| crystal | symmetry | system | experiment | method | result |
|---|---|---|---|---|---|
| B$_6$N$_5$Sb | P$\bar{6}$2m | - | - | rev-vdW-DF2 | calculated density 3.286 g cm⁻³; nearest-neighbor distance averaged over all atoms 1.543 Å; a 4.741 Å; cell length c 6.662 Å; mean bond length between the Sb site and its 3 nearest neighbours 1.968 Å |
| ScB3N4 | Pmm2 | - | - | rev-vdW-DF2 | calculated density 2.607 g cm⁻³; nearest-neighbor distance averaged over all atoms 1.523 Å; a 2.662 Å; b-axis lattice constant 6.244 Å; cell length c 5.111 Å; mean bond length between the Sc site and its 3 nearest neighbours 1.850 Å |
| ScGa2AlN4 | P-42m | - | - | PBE | calculated density 4.554 g cm⁻³; nearest-neighbor distance averaged over all atoms 1.958 Å; a 4.625 Å; cell length c 4.558 Å; mean bond length between the Sc site and its 4 nearest neighbours 2.073 Å |
| BIn$_2$N$_3$ | P3m1 | - | - | PBEsol | calculated density 6.385 g cm⁻³; nearest-neighbor distance averaged over all atoms 1.852 Å; a 3.241 Å; cell length c 8.074 Å; mean bond length between the In site and its 4 nearest neighbours 2.100 Å |
| GaAlNAs | Cm | Cm ordering, 58% unlike pairs | - | PBEsol | calculated density 4.831 g cm⁻³; nearest-neighbor distance averaged over all atoms 2.062 Å; a 11.59 Å; b-axis lattice constant 7.110 Å; cell length c 8.465 Å; β (conventional cell) 133.0 degrees |
| CsTlF$_3$ | Pm$\bar{3}$m | - | - | PBE | calculated density 5.981 g cm⁻³; nearest-neighbor distance averaged over all atoms 2.590 Å; a 4.784 Å; mean bond length between the F site and its 2 nearest neighbours 2.392 Å |
| ZrNbCN | R3m | - | - | PBE | calculated density 7.408 g cm⁻³; nearest-neighbor distance averaged over all atoms 2.251 Å; a 3.212 Å; cell length c 15.81 Å; mean bond length between the Zr site and its 6 nearest neighbours 2.302 Å |
| chromite (FeCr$_2$O$_4$) | - | uniaxial strain ε = -1% along [110] | unstrained FeCr2O4 (spinel, Fd-3m): density = 4.97 g/cm³ | PBEsol | calculated density 5.275 g cm⁻³; nearest-neighbor distance averaged over all atoms 1.953 Å; shortest bond length from O to its first coordination sphere 1.943 Å; largest O–ligand distance in the first coordination shell 1.984 Å; mean lateral strain ε$_{lat}$ 0.334 % |
| Sc$_3$Si$_6$N$_{11}$ | P4bm | - | - | PBEsol | calculated density 3.357 g cm⁻³; nearest-neighbor distance averaged over all atoms 1.781 Å; a 9.696 Å; cell length c 4.814 Å; mean distance between the Sc site and its first-shell neighbors 2.329 Å |
| LiMo$_3$Se$_6$ | P$\bar{3}$m1 | - | - | PBE+D3(BJ) | calculated density 6.961 g cm⁻³; nearest-neighbor distance averaged over all atoms 2.557 Å; a 3.284 Å; cell length c 19.63 Å; mean bond length between the Mo site and its 6 nearest neighbours 2.558 Å |
| gamma-Si3N4 | Fd-3m | -1.6% biaxial strain in the (001) plane | unstrained Si3N4 (γ (cubic spinel), Fd-3m): density = 4.012 g/cm³ (polycrystal) | PBEsol | calculated density 4.103 g cm⁻³; nearest-neighbor distance averaged over all atoms 1.789 Å; shortest bond length from N to its first coordination sphere 1.762 Å; largest N–ligand distance in the first coordination shell 1.890 Å; lattice strain Δd/d$_0$ of the (001) planes 1.150 % |
| PtCoPd | I4mm | - | - | PBE | calculated density 14.15 g cm⁻³; nearest-neighbor distance averaged over all atoms 2.625 Å; a 2.728 Å; cell length c 11.37 Å; mean bond length between the Pt site and its 4 nearest neighbours 2.618 Å |
| In$_3$B$_2$PSb$_4$ | R3m | - | - | PBE | calculated density 5.475 g cm⁻³; nearest-neighbor distance averaged over all atoms 2.436 Å; a 4.175 Å; cell length c 53.29 Å |
| ScGaZnO$_4$ | R3m | - | - | PBEsol | calculated density 5.135 g cm⁻³; nearest-neighbor distance averaged over all atoms 1.965 Å; a 3.274 Å; cell length c 25.51 Å; mean bond length between the Sc site and its 6 nearest neighbours 2.136 Å |
| TaNbSe$_8$ | P422 | - | - | PBEsol | calculated density 6.821 g cm⁻³; nearest-neighbor distance averaged over all atoms 2.560 Å; a 5.888 Å; cell length c 6.359 Å; mean bond length between the Se site and its 5 nearest neighbours 2.778 Å |
| CaGa$_4$ | I4/mmm | - | a = 4.365, c = 10.65 Å (BaAl4 type) | PBE | calculated density 5.052 g cm⁻³; nearest-neighbor distance averaged over all atoms 2.724 Å; a 4.400 Å; cell length c 10.83 Å; mean bond length between the Ca site and its 16 nearest neighbours 3.420 Å |
| HgMgS2 | P3m1 | - | - | PBE | calculated density 4.805 g cm⁻³; nearest-neighbor distance averaged over all atoms 2.505 Å; a 4.147 Å; cell length c 6.707 Å; mean bond length between the Mg site and its 4 nearest neighbours 2.488 Å |
| Zn3Se2Te | P3m1 | - | - | PBEsol | calculated density 5.502 g cm⁻³; nearest-neighbor distance averaged over all atoms 2.471 Å; a 4.083 Å; cell length c 20.14 Å; mean bond length between the Zn site and its 4 nearest neighbours 2.508 Å |
| Rb$_2$AuCuO$_2$ | C2/m | - | - | PBEsol | calculated density 5.101 g cm⁻³; nearest-neighbor distance averaged over all atoms 2.188 Å; a 10.37 Å; b-axis lattice constant 5.494 Å; cell length c 5.307 Å; β (conventional cell) 93.28 degrees |
| LaGe2TaO8 | I-4m2 | - | - | PBEsol | calculated density 6.511 g cm⁻³; nearest-neighbor distance averaged over all atoms 1.843 Å; a 6.969 Å; cell length c 6.230 Å; mean bond length between the Ge site and its 4 nearest neighbours 1.767 Å |
| GeS (germanium monosulfide) | F$\bar{4}$3m | - | GeS (amorphous): density = 3.31 g/cm³ | rev-vdW-DF2 | calculated density 3.131 g cm⁻³; nearest-neighbor distance averaged over all atoms 2.622 Å; a 6.056 Å; shortest distance between germanium and a neighbouring atom 2.622 Å |
| K$_2$TaNbO$_6$ | Amm2 | - | - | PBEsol | calculated density 3.789 g cm⁻³; nearest-neighbor distance averaged over all atoms 2.011 Å; a 5.742 Å; b-axis lattice constant 7.666 Å; cell length c 8.921 Å; mean bond length between the K site and its 4 nearest neighbours 2.576 Å |
| Co$_3$Pt$_2$Cu$_3$ | P4mm | - | - | PBEsol | calculated density 13.04 g cm⁻³; nearest-neighbor distance averaged over all atoms 2.518 Å; a 3.645 Å; cell length c 7.265 Å; mean bond length between the Cu site and its 12 nearest neighbours 2.597 Å |
| SrCaF$_4$ | Imma | - | - | PBEsol | calculated density 3.849 g cm⁻³; nearest-neighbor distance averaged over all atoms 2.383 Å; a 7.931 Å; b-axis lattice constant 11.19 Å; cell length c 7.920 Å |